At the rev-vdW-DF2//r2SCAN+rVV10 level, InCl3 on bare wurtzite-structured ZnO(10-10) (0.75 intact molecules per nm²) (remark: not checked against measurements; counts from the monomer, though the vapour can be largely dimers) shows an adsorption energy (negative if bound) of -3.03 eV. At the r2SCAN+rVV10 level, Ta(NMe2)5 adsorbed on bare AlN(10-10) (0.59 intact molecules per nm²) (remark: not checked against measurements; partly dissociated, with a bond stretched by over 18%; at best metastable, as a reacted form is lower in r2SCAN+rVV10) shows an adsorption energy (negative if bound) of -3.23 eV. At the rev-vdW-DF2 level, adsorbed SiI3CH3 on the silicon-terminated (210) surface of HfSi (indexed with b < c < a) (remark: this method missed its lab check; an adsorbate has partly split; some starts fell apart, so it may be short-lived) shows an adsorption energy (negative if bound) of -2.40 eV and a formation energy (against CH4(g), SiH4(g), HI(g) and H2(g)) of -4.36 eV. At the RPBE-D3//r2SCAN+rVV10 level, Sn(NMe2)4 adsorbed on α-cristobalite SiO2(101) with 4.9 Si-CH3 per nm² (coverage 0.61 per nm², intact) (remark: not checked against measurements; at best metastable, as a reacted form is lower in r2SCAN+rVV10) shows an adsorption energy (negative if bound) of -0.58 eV. According to r2SCAN+rVV10, atomic Cl adsorbed on bare Si0.5Ge0.5(100), with buckled dimers (p(2×2)) (θ = 0.82 nm⁻²) (remark: this method missed its lab check; one random arrangement of the alloy) has an adsorption energy (negative if bound) of -3.89 eV and an adsorption energy (against half a free Cl2 molecule) of -2.59 eV. According to optB88-vdW//rev-vdW-DF2, SiF3I/NiSi(010) (Ni/Si-terminated, axis convention b < a < c) (remark: the same calculation in rev-vdW-DF2 missed its lab check) has an adsorption energy (negative if bound) of -0.47 eV and a formation energy (against HF(g), SiH4(g), HI(g) and H2(g)) of -5.07 eV. According to r2SCAN+rVV10//rev-vdW-DF2, Ru(dmpd)2 adsorbed on Ru(10-15) (dmpd: 2,4-dimethylpentadienyl) (remark: the same calculation in rev-vdW-DF2 missed its lab check; some starts fell apart, so it may be short-lived) has an adsorption energy (negative if bound) of -5.34 eV and a formation energy (against Ru(s), CH4(g) and H2(g)) of 10.29 eV. According to vdW-DF2, adsorbed methanol on the bare (111) surface of rhodium (1.01 intact molecules per nm²) (remark: the same calculation in r2SCAN+rVV10 missed its lab check) has an adsorption energy (negative if bound) of -0.52 eV. At the RPBE-D3//r2SCAN+rVV10 level, SiH3(NiPr2) on clean β-Ga2O3(010) (0.73 intact molecules per nm²) (remark: not checked against measurements; partly dissociated, with a bond stretched by over 18%; the surface is metastable, as it has a lower form; at best metastable, as a reacted form is lower in r2SCAN+rVV10) shows an adsorption energy (negative if bound) of -1.33 eV. According to rev-vdW-DF2, AlMeCl2 adsorbed on Ir(111), with a quarter layer of O in fcc hollows (2×2) (0.98 intact molecules per nm²) (remark: not checked against measurements; counts from the monomer, though the vapour can be largely dimers; at best metastable, as a reacted form is lower in r2SCAN+rVV10) has an adsorption energy (negative if bound) of -1.93 eV. At the optB88-vdW//rev-vdW-DF2 level, AlH3(N(CH3)3) adsorbed on Al-terminated γ-TiAl(110) (remark: the same calculation in rev-vdW-DF2 missed its lab check) shows an adsorption energy (negative if bound) of -1.82 eV and a formation energy (against Al(s), CH4(g), NH3(g) and H2(g)) of 0.57 eV. According to RPA+rSE@PBEsol//r2SCAN+rVV10, AlMe3 on Cl-terminated Si(100)-(2×1) with one Cl per dimer atom (0.85 intact molecules per nm²) (remark: not checked against measurements; counts from the monomer, though the vapour can be largely dimers; at best metastable, as a reacted form is lower in r2SCAN+rVV10) has an adsorption energy (negative if bound) of -0.38 eV. According to RPBE-D3//r2SCAN+rVV10, Ta(NtBu)(NEt2)3 adsorbed on a free monolayer of MoS2, with one top S in 16 missing (coverage 0.72 per nm², intact) (remark: not checked against measurements; the gap nearly closes, so it's sensitive to the cell and method) has an adsorption energy (negative if bound) of -1.18 eV. According to rev-vdW-DF2//r2SCAN+rVV10, SiMeCl3 adsorbed on amorphous HfO2 with 6.7 OH per nm² (0.84 intact molecules per nm²) (remark: not checked against measurements; one small patch, and a learned potential made the glass; at best metastable, as a reacted form is lower in r2SCAN+rVV10; a bond of the surface opens) has an adsorption energy (negative if bound) of -0.90 eV. According to rev-vdW-DF2//r2SCAN+rVV10, Hacac (enol) on bare GaAs(110) (0.74 intact molecules per nm²) (remark: the same calculation in r2SCAN+rVV10 missed its lab check) has an adsorption energy (negative if bound) of -0.83 eV. According to RPBE-D3//r2SCAN+rVV10, pyridine adsorbed on bare rutile SnO2(110) (0.78 intact molecules per nm²) (remark: depends on the slab's thickness) has an adsorption energy (negative if bound) of -1.63 eV. According to r2SCAN+rVV10//rev-vdW-DF2, BH2N(CH3)2/Mo(110) (remark: the same calculation in rev-vdW-DF2 missed its lab check) has an adsorption energy (negative if bound) of -2.77 eV and a formation energy (against BH3(g), NH3(g), CH4(g) and H2(g)) of -2.29 eV. According to HSE06-D3//r2SCAN+rVV10, HfCl4 precursor or reactant on an unpassivated α-MoO3(010) surface (0.77 intact molecules per nm²) (remark: not checked against measurements) has an adsorption energy (negative if bound) of -0.68 eV. At the r2SCAN+rVV10//rev-vdW-DF2 level, the SiClI3 adsorbate on (021)-oriented C49 TiSi2 terminated by its Si plane (lattice constants a < c < b) (remark: the same calculation in rev-vdW-DF2 missed its lab check; some starts fell apart, so it may be short-lived) shows an adsorption energy (negative if bound) of -0.59 eV and a formation energy (against HCl(g), SiH4(g), HI(g) and H2(g)) of -3.45 eV. According to RPBE-D3//r2SCAN+rVV10, NH2 adsorbed on fluorinated α-Al2O3(0001), with 15.3 bridging F per nm² (coverage 0.73 per nm², intact) (remark: not checked against measurements) has an adsorption energy (negative if bound) of -0.11 eV. At the r2SCAN+rVV10 level, clean RuAl(110) with adsorbed SnCl4 (1.00 intact molecules per nm²) (remark: this method missed its lab check; partly dissociated, with a bond stretched by over 18%; at best metastable, as a reacted form is lower in r2SCAN+rVV10) shows an adsorption energy (negative if bound) of -3.87 eV. According to HSE06-D3//r2SCAN+rVV10, aniline adsorbed on GaN(0001), with NH2 on three in four of the top Ga atoms and NH3 on the rest (0.95 intact molecules per nm²) (remark: not checked against measurements; the slab has an unscreened polarization field) has an adsorption energy (negative if bound) of -0.66 eV. According to RPBE-D3//r2SCAN+rVV10, CoCp(CO)2 adsorbed on 4H-SiC(0001), with one OH on each top Si atom (1.02 intact molecules per nm²) (remark: not checked against measurements; an idealized termination) has an adsorption energy (negative if bound) of -0.53 eV. According to rev-vdW-DF2, HCl adsorbed on Ni(111) (remark: this method missed its lab check) has an adsorption energy (negative if bound) of -0.23 eV. At the HSE06-D3//r2SCAN+rVV10 level, pyridine adsorbed on fluorinated bixbyite In2O3(111), with 3.4 bridging F per nm² (coverage 0.56 per nm², intact) (remark: not checked against measurements) shows an adsorption energy (negative if bound) of -1.49 eV. At the HSE06-D3//r2SCAN+rVV10 level, PhSH adsorbed on diamond(100)-(2×1), with one H on each dimer atom (0.99 intact molecules per nm²) (remark: not checked against measurements) shows an adsorption energy (negative if bound) of -0.56 eV. At the r2SCAN+rVV10//rev-vdW-DF2 level, adsorbed Si2H6 on Si-terminated NbSi2(10-12) carrying 5.2 pre-adsorbed I per nm² (slab area 1.53 × 10⁻¹⁴ cm² per cell) (remark: the same calculation in rev-vdW-DF2 missed its lab check on clean surfaces; the surface itself rearranges; an adsorbed state may be short-lived) shows an adsorption energy (negative if bound) of -0.43 eV. According to rev-vdW-DF2, chd adsorbed on Si-terminated Mo5Si3(110) (chd: 1,3-cyclohexadiene) (remark: this method missed its lab check) has an adsorption energy (negative if bound) of -1.84 eV and a formation energy (against CH4(g) and H2(g)) of 4.71 eV. According to rev-vdW-DF2//r2SCAN+rVV10, HfCl4 adsorbed on fluorinated MgO(111), with 13.1 bridging F per nm² (1.09 intact molecules per nm²) (remark: not checked against measurements) has an adsorption energy (negative if bound) of -0.30 eV. According to r2SCAN+rVV10, WCl5 adsorbate on OH/NH-terminated β-Si3N4(0001) (6.0 OH nm⁻², 6.0 NH nm⁻²) (0.67 intact molecules per nm²) (remark: not checked against measurements; the surface is metastable, as it has a lower form; a bond of the surface opens) has an adsorption energy (negative if bound) of -1.71 eV. At the vdW-DF2 level, neopentane adsorbed on bare Cu(111) (coverage 1.14 per nm², intact) (remark: the same calculation in r2SCAN+rVV10 missed its lab check) shows an adsorption energy (negative if bound) of -0.31 eV. At the r2SCAN+rVV10//rev-vdW-DF2 level, CH2CCH2 on Al/Rh-terminated RhAl(110) (remark: the same calculation in rev-vdW-DF2 missed its lab check) shows an adsorption energy (negative if bound) of -1.80 eV and a formation energy (against CH4(g) and H2(g)) of 3.40 eV.